{"formula": "tetragonal W₄Ir₅Zn", "sg": "No. 123", "xc": "MACE-MPA-0 (machine-learned potential)", "remark": "without LO-TO splitting", "highest-frequency Γ mode without LO–TO splitting [cm⁻¹]": 207}
{"formula": "Co2Ni3Al2", "sg": "C2/m", "xc": "HSE06", "computed E_g [eV]": 0.00}
{"formula": "tetragonal ScRh₂CoC", "sg": "No. 123", "xc": "PBEsol", "unit cell dimension a [Å]": 4.059, "c-axis length [Å]": 3.755}
{"formula": "ZrNiB4", "sg": "Cmmm", "case": "Co substituting for Ni, 1 in 4", "xc": "SevenNet-0 (machine-learned potential)", "substitution energy E_sub [eV]": -0.46}
{"formula": "cubic Pt₇Cu", "sg": "No. 225", "case": "Bi atom occupying a Cu lattice site (Bi(Cu)), site fraction 1/4", "xc": "HISS", "DOS within ~0.4 eV of E_F [states/eV per atom]": 0.764}
{"formula": "rhombohedral RbAcIn₂Br₆", "sg": "No. 146", "case": "Zn atom occupying an In lattice site (Zn(In)) (site 1 of 2), site fraction 1/6", "xc": "HSE06", "remark": "doubtful: it includes the strain energy of another functional's geometry", "substitution energy E_sub [eV]": 1.45}
{"formula": "(100)-oriented orthorhombic YPt₂Si surface", "sg": "No. 62", "case": "3.6 Å thin film", "xc": "r2SCAN+SOC", "remark": "doubtful", "DOS within ~0.2 eV of E_F [states/eV per atom]": 0.599}
{"formula": "Co8Al", "sg": "I4/mmm", "case": "(101) surface, 9.4 Å film", "xc": "r2SCAN+rVV10", "remark": "doubtful: it includes the strain energy of another functional's geometry", "surface energy per unit area [J m-2]": 2.94}
{"formula": "orthorhombic ordered In₀.₂₅Ga₀.₂₅Al₀.₅P", "sg": "No. 38", "xc": "r2SCAN", "unit cell dimension a [Å]": 3.945, "b lattice parameter [Å]": 7.902, "c-axis length [Å]": 11.14}
{"formula": "(110)-oriented cubic Fr₂NbBr₆ surface", "sg": "No. 225", "case": "7.6 Å thin film", "xc": "PET-MAD-S 1.6 (machine-learned potential)", "surface energy per unit area [J m-2]": 0.17}
{"formula": "orthorhombic ordered Zr₁.₇₅Ti₀.₂₅Si", "sg": "No. 38", "xc": "r2SCAN", "enthalpy of formation [eV per atom]": -0.80}
{"formula": "CdHg2ZnS4", "sg": "I-42m", "case": "(100) surface, 11.5 Å film", "xc": "LDA", "remark": "doubtful: it includes the strain energy of another functional's geometry", "surface energy per unit area [J m-2]": 0.84}
{"formula": "monoclinic Li₂AlPt₃Pd₆", "sg": "No. 12", "xc": "r2SCAN-L", "enthalpy of formation [eV per atom]": -0.41}
{"formula": "Nb5WPtAl", "sg": "Pmm2", "xc": "r2SCAN", "computed E_g [eV]": 0.00}
{"formula": "tetragonal Rh₂PdSb", "sg": "No. 139", "case": "neutral Sb vacancy (V(Sb)), 32-atom host supercell, chemical potentials taken from the elemental phases", "xc": "r2SCAN", "ΔE_f [eV]": 3.86}
{"formula": "(010)-oriented orthorhombic MnBiSe₂Br surface", "sg": "No. 62", "case": "8.0 Å thin film", "xc": "r2SCAN", "remark": "not the ground state", "highest spin magnetic moment among all atomic sites [μ_B]": 4.510}